DFT results

compound	symmetry	system	functional	mean atomic volume [Å^3/atom]
CuSnBi	F-43m	at 1.5 GPa	HSE12	24